| Formula | Symmetry | Case | Functional | Remark | Result |
|---|---|---|---|---|---|
| NaSmSe2 | R-3m | (11-20) surface, t_film = 4.2 Å | r2SCAN | - | maximum site-projected spin moment 5.069 μB |
| CoC6N6H3 | P-31m | neutral N interstitial, 32-atom cell | r2SCAN | doubtful | maximum site-projected spin moment 2.724 μB |
| HfMoO4 | I4_1/amd | (110) surface, t_film = 5.3 Å | HISS | - | maximum site-projected spin moment 1.467 μB |
| double perovskite Ba2DySbO6 | - | - | r2SCAN+SOC | - | maximum site-projected spin moment 4.775 μB; largest single-atom μ_orb (magnitude) 1.140 μB |
| fergusonite-type EuNbO4 | - | - | HSE06 | - | maximum site-projected spin moment 5.966 μB |
| Ba2UCoO6 | Fm-3m | - | LDA+U | - | maximum site-projected spin moment 2.266 μB |
| La2CoPtO6 | P21/c | (010) surface, 11.6 Å film | optB88-vdW | - | maximum site-projected spin moment 2.605 μB |
| KCrO2 | P63/mmc | - | r2SCAN+rVV10 | not the ground state | maximum site-projected spin moment 2.624 μB |